DFT results

- BSeCl (#38): r2SCAN+D3(BJ) (remark: without LO-TO splitting) highest zone-center phonon frequency 989 cm⁻¹
- TiNbSnC (#187): MS2 formation energy -0.67 eV per atom
- Cu3Ni (#194): HISS+SOC density of states within about 0.2 eV of the Fermi level 0.262 states/eV per atom
- Ga3N2As (#156): AM05 density of states within about 0.2 eV of the Fermi level 0.124 states/eV per atom